{"formula": "AcCl₃", "sg": "#176", "case": "at a temperature of 600 K", "xc": "r²SCAN+rVV10", "third- to second-order force ratio F3/F2 in percent at classical thermal displacements": 26, "percent of heat-carrying phonon scattering due to four-phonon processes": 9, "wave-like tunneling share of κL in percent": 13}
{"formula": "AgZn2GaS4", "sg": "I-42m", "case": "at 600 K", "xc": "r²SCAN", "third- to second-order force ratio F3/F2 in percent at classical thermal displacements": 29, "percent of heat-carrying phonon scattering due to four-phonon processes": 36, "wave-like tunneling share of κL in percent": 9}
{"formula": "Ba2AlTaO6", "sg": "R-3m", "case": "at 300 K", "xc": "r²SCAN", "third- to second-order force ratio F3/F2 in percent at classical thermal displacements": 14, "percent of heat-carrying phonon scattering due to four-phonon processes": 5, "wave-like tunneling share of κL in percent": 8}
{"formula": "spinel MgMn₂O₄", "sg": "#141", "case": "at a temperature of 300 K", "xc": "r²SCAN+U", "third- to second-order force ratio F3/F2 in percent at classical thermal displacements": 16, "percent of heat-carrying phonon scattering due to four-phonon processes": 5, "wave-like tunneling share of κL in percent": 3}